Calculated properties

Formula, Space group, Method, Remark, Result
Y6CrO12, R-3, r2SCAN meta-GGA, -, mean Bader charge (Y) 2.23 e; mean Bader charge (Cr) 2.32 e; mean Bader charge (O) -1.31 e
CaScSi3O8(OH), No. 2, r2SCAN meta-GGA, -, "electrons per atom (filled shells, O 2p) 5.2; band centre from the valence band top (filled shells, O 2p) -2.31 eV"
C15H16N4O2, Cc, r2SCAN+rVV10 shifted to the HSE06 gap, -, onset of direct absorption at 1 per μm 4.62 eV; computed onset above band gap 0.03 eV; onset of direct absorption at 10 per μm 4.98 eV; direct absorption at 589 nm 0.00 per μm; efficiency of an ideal solar cell 0.5 μm thick by direct absorption 0.0 %
NbVWMo, F-43m, r2SCAN meta-GGA, -, "electrons per atom (filled shells, Mo 4d) 5.3; band centre from the Fermi level (filled shells, Mo 4d) -2.34 eV"
TaRhGa, No. 194, r2SCAN meta-GGA, -, plasma frequency 5.61 eV; rms Fermi velocity 5.87 ×10⁵ m/s; resistivity times mean free path 10.2 ×10⁻¹⁶ Ω m²; lowest plasma frequency 4.29 eV; highest plasma frequency 7.58 eV; resistivity times mean free path along best axis 6.28 ×10⁻¹⁶ Ω m²
Sr2IrP, No. 11, r2SCAN+rVV10, -, interband ε2 (3 eV) 10; interband ε2 (5 eV) 5.2
C12H10Cd2N16, No. 2, r2SCAN+rVV10, -, shear modulus 6.4 GPa; Young's modulus 17.1 GPa; Poisson ratio 0.34; density 2.25 g/cm³; hydrostatic bulk modulus 17.2 GPa; universal anisotropy index 2.0
AlO(OH), Cmc21, r2SCAN+rVV10, -, "electrons per atom (filled shells, Al 3p) 0.7; band centre from the valence band top (filled shells, Al 3p) -4.00 eV; electrons per atom (filled shells, O 2p) 5.1; band centre from the valence band top (filled shells, O 2p) -3.00 eV; electrons per atom (filled shells, H 1s) 0.4; band centre from the valence band top (filled shells, H 1s) -6.43 eV"
Ba2FeCl6, No. 14, r2SCAN+U+rVV10 shifted to the HSE06 gap, -, refractive index at long wavelengths 1.79; electronic permittivity 3.22; refractive index at 589 nm 1.82; birefringence at long wavelengths 0.029; birefringence at 589 nm 0.031; Abbe number 40
LaZn6Ga2, No. 123, r2SCAN meta-GGA, -, interband ε2 (3 eV) 20; interband ε2 (5 eV) 4.0
Sr2Mg4Au3Zn, No. 115, r2SCAN meta-GGA, -, reflectance (450 nm) 77 %; reflectance (550 nm) 77 %; reflectance (633 nm) 76 %; reflectance (650 nm) 74 %
SrCa2V2O8, R-3, r2SCAN meta-GGA, -, electron mass (in the ab plane) 6.3 m_e; electron mass (along c) 5.4 m_e
La2Zn3Ga4Sn, No. 115, r2SCAN meta-GGA, -, "electrons per atom (filled shells, Ga 4s) 1.3; band centre from the Fermi level (filled shells, Ga 4s) -6.72 eV; electrons per atom (filled shells, Ga 4p) 2.5; band centre from the Fermi level (filled shells, Ga 4p) -3.16 eV; electrons per atom (filled shells, Sn 5s) 1.2; band centre from the Fermi level (filled shells, Sn 5s) -8.35 eV"
Y6Si2Se3S, No. 12, r2SCAN meta-GGA, -, plasma frequency 3.84 eV; rms Fermi velocity 6.91 ×10⁵ m/s; resistivity times mean free path 23.7 ×10⁻¹⁶ Ω m²; lowest plasma frequency 3.54 eV; highest plasma frequency 4.05 eV; resistivity times mean free path along best axis 21.4 ×10⁻¹⁶ Ω m²
La2InGaO6, No. 14, r2SCAN shifted to the HSE06 gap, -, refractive index at 589 nm (perpendicular to the ab plane) 2.08; refractive index at 589 nm (along b) 2.10; refractive index at 589 nm (along a) 2.11
KRhSeS, No. 160, r2SCAN meta-GGA, -, nearest neighbours (Rh–S) 2.45 Å; nearest neighbours (Rh–Se) 2.49 Å; nearest neighbours (K–S) 3.14 Å
Cs3SbCl2F6, No. 12, r2SCAN shifted to the HSE06 gap, -, refractive index at long wavelengths 1.46; electronic permittivity 2.13; refractive index at 589 nm 1.47; birefringence at long wavelengths 0.009; birefringence at 589 nm 0.010; Abbe number 55
KFeCrS3, P21/m, r2SCAN meta-GGA, -, field gradient Vzz (Cr) 0.91 ×10²¹ V/m²; field gradient's asymmetry (Cr) 0.84; quadrupole coupling size (Cr) 3.29 MHz; highest NQR line (Cr) 1.83 MHz
LaSi10, P63/mmc, r2SCAN meta-GGA, -, mean Bader basin volume (La) 21.0 Å³; mean Bader basin volume (Si) 16.8 Å³
ordered ZnIn0.5Ga2.5, No. 71, r2SCAN meta-GGA, "metallic, and in good metals electrons carry most of the heat", bulk over shear modulus 4.92; longitudinal sound speed 3.27 km/s; transverse sound speed 1.31 km/s; mean sound speed 1.48 km/s; Debye temperature 167 K; minimum lattice thermal conductivity 0.47 W/(m K)
Ca2NiPt3Al4, No. 115, r2SCAN meta-GGA, -, field gradient Vzz (Ca) 1.30 ×10²¹ V/m²; field gradient's asymmetry (Ca) 0.14; quadrupole coupling size (Ca) 1.28 MHz; highest NQR line (Ca) 0.274 MHz; field gradient Vzz (Ni) 1.49 ×10²¹ V/m²; field gradient's asymmetry (Ni) 0.00
Y2FeAu, No. 123, r2SCAN meta-GGA, -, plasma frequency 3.36 eV; rms Fermi velocity 3.47 ×10⁵ m/s; resistivity times mean free path 18.2 ×10⁻¹⁶ Ω m²; lowest plasma frequency 2.30 eV; highest plasma frequency 3.79 eV; resistivity times mean free path along best axis 14.9 ×10⁻¹⁶ Ω m²
Tl3YSb2Se6, No. 12, r2SCAN+rVV10, -, mean Bader charge (Tl) 0.55 e; mean Bader charge (Y) 1.93 e; mean Bader charge (Sb) 1.05 e; mean Bader charge (Se) -0.95 e
PdHfF6, No. 148, r2SCAN shifted to the HSE06 gap, -, onset of direct absorption at 1 per μm 4.46 eV; computed onset above band gap 0.03 eV; onset of direct absorption at 10 per μm 4.52 eV; direct absorption at 589 nm 0.00 per μm; efficiency of an ideal solar cell 0.5 μm thick by direct absorption 0.0 %